Computed values

| Compound | Symmetry | Functional | Remark | Result |
|---|---|---|---|---|
| RbPb2Br5 | I4/mcm | r2SCAN+rVV10 | - | enthalpy of formation -1.32 eV atom⁻¹ |
| LiCo2F6 | C2/c | r2SCAN+U | - | largest atom-resolved magnetic moment 3.13 Bohr magnetons; μ_0M_s 0.12 T; lowest energy among non-FM spin configurations, referenced to FM -50 meV per magnetic atom |
| TiVF6 | R-3 | r2SCAN+U | - | lowest energy among non-FM spin configurations, referenced to FM 8 meV per magnetic atom |
| RbCuCr2O8 | C2/m | r2SCAN | the magnetic order is undecided | net spin moment 0.17 Bohr magnetons per atom |
| Ba4CaTl2Sb | I4/mcm | r2SCAN+rVV10 | - | signed distance to the hull of all other phases (positive above) 31 meV per atom; density of states at the Fermi level 0.27 per eV per atom |
| Sr2CuTaO6 | I4/m | HSE06 | - | calculated lowest direct bandgap 2.56 eV; density 7.08 g cm⁻³ |
| M-fergusonite lutetium niobate | - | r2SCAN | - | volume per atom 11.9 Å3/atom |
| Co2Ga5Ge | Pnnm | r2SCAN | - | calculated energy gap 0.00 eV |